DFT results

At the GGA-PBEsol level, randomly placed interstitial C atoms in Rh in Fm-3m (12.0 per 100 lattice sites) shows a shortest distance from C to the nearest C of 2.76 Å, a shortest distance from C to the nearest Rh of 1.89 Å and a shortest distance from Rh to the nearest Rh of 2.55 Å.
According to GGA-PBEsol, randomly distributed C interstitials in NiSi in Pnma (6.2 per 100 lattice sites, begun on the site that a learned potential chose) (remark: the interstitials may not be on their most stable site; many defects may have changed form on relaxing; a cell changed shape, which a film might not allow) has a shortest distance from C to the nearest C of 2.62 Å, a shortest distance from C to the nearest Ni of 1.85 Å, a shortest distance from C to the nearest Si of 1.83 Å, a shortest distance from Ni to the nearest Ni of 2.36 Å, a shortest distance from Ni to the nearest Si of 2.14 Å and a shortest distance from Si to the nearest Si of 2.44 Å.